First-principles data

clean Ta(110), ordered monolayer of the carboxylic acid C9H18O2 (R-COOH → RCOO* + ½ H2, R = octyl), 4.35 molecules per nm², 1 per cell
functional: r2SCAN+rVV10 on rev-vdW-DF2 geometries
remark: not checked against measurements; a carboxylate has bent over, and binds through its carbon too
reaction energy per molecule (from the uncoated surface and the gas, negative if favourable): -4.32 eV

bare Ag(111), ordered monolayer of the thiol C11H24S (R-SH → RS* + ½ H2, R = undecyl), 3.97 molecules per nm², 2 per cell
functional: optB88-vdW on rev-vdW-DF2 geometries
remark: not checked against measurements; without the metal adatoms that real thiolates bind
reaction energy per molecule (from the uncoated surface and the gas, negative if favourable): -1.93 eV

α-cristobalite SiO₂(101) (4.9 single silanols/nm²), ordered monolayer of the silanetriol C2H8O3Si (O-H* + R-Si(OH)3 → O-Si(OH)2R* + H2O, R = ethyl), 4.9 molecules per nm², 2 per cell
functional: BEEF-vdW on rev-vdW-DF2 geometries
remark: not checked against measurements; the silanes aren't cross-linked
reaction energy per molecule (from the uncoated surface and the gas, negative if favourable): -0.56 eV

unmodified TiN (100) surface, ordered monolayer of the thiol C10H5F17S (R-SH → RS* + ½ H2, R = 1H,1H,2H,2H-perfluorodecyl), 2.8 molecules per nm², 1 per cell
functional: optB88-vdW on rev-vdW-DF2 geometries
remark: not checked against measurements
reaction energy per molecule (from the uncoated surface and the gas, negative if favourable): -2.42 eV